First-principles data

When a (010)-oriented surface of RhSi (rhodium silicide) (No. 14) (9.2 Å thick) is calculated with GGA-PBE, the density of states within about 0.4 eV of the Fermi level is 0.338 states/eV per atom.

When TaWS4 (No. 164) is calculated with vdW-DF-C09, the density of states within about 0.4 eV of the Fermi level is 0.328 states/eV per atom.

When a nitrogen-for-carbon substitution (next to 1 Si and 3 Ta) in TaSiC2 (No. 186) (1 in every 16 substituted) is calculated with GGA-PBE, the density of states within about 0.4 eV of the Fermi level is 0.340 states/eV per atom.

We ran r2SCAN+SOC on HfMoN2 (P3m1) and found that its density of states within about 0.4 eV of the Fermi level is 0.500 states/eV per atom.

We ran rSCAN on a tellurium-for-arsenic substitution in rock-salt yttrium arsenide (No. 225) (1 in every 16 substituted) and found that its density of states within about 0.4 eV of the Fermi level is 0.119 states/eV per atom.

We ran r²SCAN on a gallium-for-silicon substitution (site 1 of 4) in Ge2Si2C (No. 160) (25% Ga doping) and found that its density of states within about 0.4 eV of the Fermi level is 0.175 states/eV per atom.

When rock-salt titanium monocarbide (No. 225) is calculated with GGA-PBE, the density of states within about 0.4 eV of the Fermi level is 0.153 states/eV per atom.

When LiYCu4 (No. 216) is calculated with GGA-PBEsol, the density of states within about 0.4 eV of the Fermi level is 0.510 states/eV per atom.

We ran GGA-PBE on the neutral hydrogen interstitial in Ge3C (No. 156) (36 atoms/cell) and found that its density of states within about 0.4 eV of the Fermi level is 0.204 states/eV per atom.

We ran GGA-PBE on a gallium-for-silicon substitution in MoNiSi (No. 216) (25% Ga doping) and found that its density of states within about 0.4 eV of the Fermi level is 1.092 states/eV per atom, its spin polarisation near the Fermi level is 21.45 %, its net spin moment of the cell is 4.724 μB and its largest spin moment on one atom is 0.866 μB.

When TaNiB2 (No. 62) is calculated with r²SCAN, the density of states within about 0.4 eV of the Fermi level is 0.312 states/eV per atom.

We ran LDA on MoFeP (No. 62) and found that its density of states within about 0.4 eV of the Fermi level is 0.811 states/eV per atom.

We ran LDA on LiAg7 (No. 225) and found that its density of states within about 0.4 eV of the Fermi level is 0.283 states/eV per atom.

We ran AM05 on an oxygen-for-nitrogen substitution in Hf3ZnN (No. 63) (1 in every 6 substituted) and found that its density of states within about 0.4 eV of the Fermi level is 0.598 states/eV per atom.

We ran r2SCAN+rVV10 on Mo3Co3Ge2Si2 (No. 6) and found that its density of states within about 0.4 eV of the Fermi level is 0.799 states/eV per atom.

We ran GGA-PBEsol on a neutral O vacancy (site 2 of 4) in WGe2SiO8 (Cmm2) (24-atom cell) and found that its density of states within about 0.4 eV of the Fermi level is 0.182 states/eV per atom.